compound  symmetry  case  theory  remark  result
Y2Pd6B  P4/mmm  neutral B vacancy defect, 36-atom simulation cell  HISS  -  density of states within about 0.4 eV of the Fermi level 0.187 states/eV per atom
Fe2Pd6Cu(1 0 0)  Fmmm  7.8 Å thick  HSE06  -  computed band gap 0.00 eV
Pt5Se9Te  Cm  sheet, 1 layer  BEEF-vdW  doubtful  electron affinity 4.66 eV
HfCoAs(0 0 1)  Pnma  10.7 Å thick  HSE06  -  work function 3.82 eV
ZnSnBi2(1 1 0)  I-42d  6.9 Å thick  HSE06  doubtful  computed band gap 0.23 eV
CoNi2  Immm  -  HSE06  -  computed band gap 0.00 eV
MnIr2Co  P4/mmm  Cr replacing Mn, substitution level 1/8  PBEsol  -  density of states within about 0.4 eV of the Fermi level 1.048 states/eV per atom; spin polarisation near the Fermi level 39.91 %; net spin moment of the cell 14.26 μB; largest spin moment on one atom 2.580 μB
Pt2NiCu9(0001)  P-3m1  6.3 Å thick  r2SCAN+rVV10  -  density of states within about 0.2 eV of the Fermi level 0.494 states/eV per atom
Ni3Ag5Au4In4  P-43m  -  r2SCAN  doubtful  extinction coefficient at 193 nm 1.549
IrRhNi2Al4(11-20)  R-3m  4.2 Å thick  HSE06  -  density of states within about 0.2 eV of the Fermi level 0.475 states/eV per atom
Zr3Nb2MoN6  P3m1  Ti substituting for Nb (site 2 of 2), 1 in 8  r2SCAN+SOC  doubtful: it includes the strain energy of another functional's geometry  substitution energy -0.95 eV
Nb13Pd3  Amm2  Mo replacing Nb (site 5 of 7), substitution level 1/26  r2SCAN  -  lattice constant a 6.602 Å; lattice constant b 9.252 Å; lattice constant c 9.093 Å; mean distance from the doped site to its 14 nearest neighbours 2.997 Å; change in volume per atom -0.406 %
Ti2VC3  I4/mmm  (100) surface, 7.5 Å film  HSE06  -  density of states within about 0.2 eV of the Fermi level 0.240 states/eV per atom
In2TeS  -  Se replacing S in a sheet, substitution level 1/9  HSE06  doubtful  electron affinity 4.48 eV
C-type Lu2Si2O7  -  Hf replacing Lu, substitution level 1/6  BLYP  -  net spin moment of the cell 0.941 μB
Al2V2O7  C2/c  -  HISS  -  net moment 0.18 μB per atom